compound  space group  functional  volume [Å³/atom]
Hg3SbBr2Cl  Pm  r²SCAN+rVV10  32.5